Cd5ZnSSe5 (space group Pm), neutral Cd vacancy (site 5 of 5), 24-atom cell
functional: DFT (PBE)
remark: doubtful
net μ_spin per cell: 0.263 Bohr magnetons
highest spin magnetic moment among all atomic sites: 0.037 Bohr magnetons

titanium(IV) sulfide, neutral S vacancy (V_S) in a sheet, 48-atom supercell
functional: DFT (PBE)
remark: doubtful: the moment doesn't fit the electron count, so bands are partly filled on this k-mesh
net μ_spin per cell: 0.835 Bohr magnetons
highest spin magnetic moment among all atomic sites: 0.061 Bohr magnetons